{"formula": "orthorhombic KNbO3", "case": "at 7.5 GPa", "xc": "vdW-DF2", "remark": "doubtful", "hole eff. mass (directional harmonic avg.) [m0]": 1.532}